Computed values

compound, space group, system, functional, remark, result
manganese carbide Mn3C2, No. 167, "(0001) facet, 4.4 Å thin film", r²SCAN, -, magnetic moment 1.60 Bohr magnetons per atom
rubidium barium tantalum oxide RbBa2TaO5, No. 71, "(100) facet, 6.1 Å thin film", HSE, -, calculated band gap Eg 3.10 eV
γ-Ba4Ta2O9, No. 176, "cadmium at the tantalum position (Cd_Ta), site fraction 1/4", r2SCAN+D3(BJ), -, substitution energy E_sub 12.78 eV
In3NSb2(100) slab, No. 119, 4.2 Å thin film, HSE, doubtful: it includes the strain energy of another functional's geometry, surface energy 0.29 J m-2
ordered Mg0.875Zn0.125, No. 187, "neutral zinc vacancy (V_Zn), 48 atoms per supercell", r²SCAN, doubtful, density of electronic states g(E) within roughly 0.4 eV on either side of the Fermi level 0.309 states/eV per atom
cesium rhodium selenide CsRhSe2, No. 164, -, r2SCAN+D3(BJ)-ATM, -, mh* (harmonic average over directions) 1.227 m₀
Ba6NO3F2(010) slab, No. 12, 11.7 Å thin film, HSE, doubtful: it includes the strain energy of another functional's geometry, surface energy 0.30 J m-2
CrRu3, Pmmn, "(001) surface, 9.2 Å film", MACE-MPA-0 (machine-learned potential), -, surface energy 2.62 J m-2
La2Rh3ZnP4, P-4m2, "In substituting for Zn, 1 in 4", vdW-DF-cx, doubtful: it includes the strain energy of another functional's geometry, substitution energy E_sub 0.76 eV
AuCu2AlS4, I-42m, "Zn substituting for Al, 1 in 4", PET-OMAD-S (machine-learned potential), -, substitution energy E_sub 1.44 eV
Pd-In compound Pd3In, No. 221, "bismuth at the palladium position (Bi_Pd), site fraction 1/24", GGA-PBEsol, -, substitution energy E_sub -0.22 eV
Ba-Sr-Pd compound Ba2SrPd9, No. 12, "neutral palladium self-interstitial (Pd_i), 36-atom supercell, elemental reference states", GGA-PBEsol, doubtful: it relaxed to a cell whose proportions differ from the given one's by over 8%, formation energy 1.71 eV
ordered SrBa0.5Ca1.5NSb, No. 69, -, r²SCAN, -, average nearest-neighbor distance around Ba (CN = 2) 2.711 angstrom
Fe-Ir-Ni compound FeIr2Ni8, No. 12, "(100) facet, 12.3 Å thin film", HSE, "doubtful: the run may have ended in a false, metastable or unconverged electronic or spin state", work function 4.59 eV
Fe-Pt-Pd compound Fe4Pt3Pd2, No. 12, "(100) facet, 8.0 Å thin film", r²SCAN, -, density of electronic states g(E) within roughly 0.2 eV on either side of the Fermi level 0.698 states/eV per atom; maximum local spin moment 3.514 μ_B
Mg-Nb-Co compound MgNbCo2, No. 123, -, SevenNet-l3i5 (machine-learned potential), without LO-TO splitting, highest phonon wavenumber at q = 0 (without LO–TO splitting) 272 cm-1